Calculated properties

Calculations on Rb₂HgF₈ (C2/m) with r²SCAN shifted to the HSE06 gap yield a calculated excess of the optical onset over the energy gap of 0.24 eV, a photon energy at which the direct absorption coefficient reaches 10 μm⁻¹ of 2.71 eV, a direct absorption coefficient at 589 nm of 0.00 per μm and a maximum theoretical PV efficiency for a 0.5-micrometer-thick absorber (direct absorption only) of 4.1 %.
With r²SCAN shifted to the HSE06 gap, we obtain for Mg2MnTiN4 (P2/m) a calculated excess of the optical onset over the energy gap of 0.75 eV, a photon energy at which the direct absorption coefficient reaches 10 μm⁻¹ of 2.52 eV, a direct absorption coefficient at 589 nm of 0.32 per μm and a maximum theoretical PV efficiency for a 0.5-micrometer-thick absorber (direct absorption only) of 14.1 %.
Calculations on WMoTe₂Se₂ (P3m1) with r²SCAN+rVV10 shifted to the HSE06 gap yield a calculated excess of the optical onset over the energy gap of 0.85 eV, a photon energy at which the direct absorption coefficient reaches 10 μm⁻¹ of 1.64 eV, a direct absorption coefficient at 589 nm of 24 per μm and a maximum theoretical PV efficiency for a 0.5-micrometer-thick absorber (direct absorption only) of 10.1 %.
Calculations on Rb₂NiCo₂S₄ (Fmmm) with r²SCAN shifted to the HSE06 gap yield a calculated excess of the optical onset over the energy gap of 0.27 eV, a photon energy at which the direct absorption coefficient reaches 10 μm⁻¹ of 2.65 eV, a direct absorption coefficient at 589 nm of 0.00 per μm and a maximum theoretical PV efficiency for a 0.5-micrometer-thick absorber (direct absorption only) of 11.0 %.
Calculations on Li₃Pb₂NpS₆ (C2/m) with r²SCAN shifted to the HSE06 gap yield a calculated excess of the optical onset over the energy gap of 0.11 eV, a photon energy at which the direct absorption coefficient reaches 10 μm⁻¹ of 2.19 eV, a direct absorption coefficient at 589 nm of 6.3 per μm and a maximum theoretical PV efficiency for a 0.5-micrometer-thick absorber (direct absorption only) of 28.1 %.
Calculations on CaYNb₂O₇ (Imma) with r²SCAN shifted to the HSE06 gap yield a calculated excess of the optical onset over the energy gap of 0.17 eV, a photon energy at which the direct absorption coefficient reaches 10 μm⁻¹ of 1.68 eV, a direct absorption coefficient at 589 nm of 5.5 per μm and a maximum theoretical PV efficiency for a 0.5-micrometer-thick absorber (direct absorption only) of 24.8 %.
With r²SCAN shifted to the HSE06 gap with spin–orbit coupling, we obtain for Cd3Te2S (P3m1) a calculated excess of the optical onset over the energy gap of 0.01 eV, a photon energy at which the direct absorption coefficient reaches 10 μm⁻¹ of 2.86 eV, a direct absorption coefficient at 589 nm of 5.4 per μm and a maximum theoretical PV efficiency for a 0.5-micrometer-thick absorber (direct absorption only) of 20.0 %.
Calculations on RbK₂NpF₆ (P2₁/c) with r²SCAN shifted to the HSE06 gap yield a calculated excess of the optical onset over the energy gap of 2.16 eV, a photon energy at which the direct absorption coefficient reaches 10 μm⁻¹ of 4.89 eV, a direct absorption coefficient at 589 nm of 0.00 per μm and a maximum theoretical PV efficiency for a 0.5-micrometer-thick absorber (direct absorption only) of 2.2 %.
Calculations on FrCaP (P4/nmm) with r²SCAN+rVV10 shifted to the HSE06 gap yield a calculated excess of the optical onset over the energy gap of 0.35 eV, a photon energy at which the direct absorption coefficient reaches 10 μm⁻¹ of 2.74 eV, a direct absorption coefficient at 589 nm of 0.00 per μm and a maximum theoretical PV efficiency for a 0.5-micrometer-thick absorber (direct absorption only) of 11.5 %.
With r²SCAN+rVV10 shifted to the HSE06 gap, we obtain for SrLa₂Te₄ (Cmcm) a calculated excess of the optical onset over the energy gap of 0.62 eV, a photon energy at which the direct absorption coefficient reaches 10 μm⁻¹ of 2.43 eV, a direct absorption coefficient at 589 nm of 2.5 per μm and a maximum theoretical PV efficiency for a 0.5-micrometer-thick absorber (direct absorption only) of 16.3 %.
With r²SCAN+rVV10 shifted to the HSE06 gap, we obtain for C₃₂H₃₀Mn₂N₂O₁₀ (P-1) a calculated excess of the optical onset over the energy gap of 0.01 eV, a photon energy at which the direct absorption coefficient reaches 10 μm⁻¹ of 4.24 eV, a direct absorption coefficient at 589 nm of 0.00 per μm and a maximum theoretical PV efficiency for a 0.5-micrometer-thick absorber (direct absorption only) of 1.2 %.
With r²SCAN+rVV10 shifted to the HSE06 gap, we obtain for BiGaAl2Se6 (C2/c) a calculated excess of the optical onset over the energy gap of 0.14 eV, a photon energy at which the direct absorption coefficient reaches 10 μm⁻¹ of 3.19 eV, a direct absorption coefficient at 589 nm of 0.00 per μm and a maximum theoretical PV efficiency for a 0.5-micrometer-thick absorber (direct absorption only) of 8.3 %.
Calculations on Rb₃SrPu₂O₉ (Cm) with r²SCAN shifted to the HSE06 gap yield a calculated excess of the optical onset over the energy gap of 0.03 eV, a photon energy at which the direct absorption coefficient reaches 10 μm⁻¹ of 3.61 eV, a direct absorption coefficient at 589 nm of 0.00 per μm and a maximum theoretical PV efficiency for a 0.5-micrometer-thick absorber (direct absorption only) of 11.9 %.
Calculations on Ba₂CuAsO (P2₁/m) with r²SCAN+rVV10 shifted to the HSE06 gap yield a calculated excess of the optical onset over the energy gap of 0.08 eV, a photon energy at which the direct absorption coefficient reaches 10 μm⁻¹ of 2.16 eV, a direct absorption coefficient at 589 nm of 5.3 per μm and a maximum theoretical PV efficiency for a 0.5-micrometer-thick absorber (direct absorption only) of 30.4 %.
Calculations on BiCuOSe (P4/nmm) with r²SCAN shifted to the HSE06 gap yield a calculated excess of the optical onset over the energy gap of 0.14 eV, a photon energy at which the direct absorption coefficient reaches 10 μm⁻¹ of 2.12 eV, a direct absorption coefficient at 589 nm of 8.8 per μm and a maximum theoretical PV efficiency for a 0.5-micrometer-thick absorber (direct absorption only) of 27.9 %.
Calculations on Ag₃In(AsO₄)₂ (C2/m) with r²SCAN shifted to the HSE06 gap yield a calculated excess of the optical onset over the energy gap of 0.96 eV, a photon energy at which the direct absorption coefficient reaches 10 μm⁻¹ of 4.58 eV, a direct absorption coefficient at 589 nm of 0.00 per μm and a maximum theoretical PV efficiency for a 0.5-micrometer-thick absorber (direct absorption only) of 6.3 %.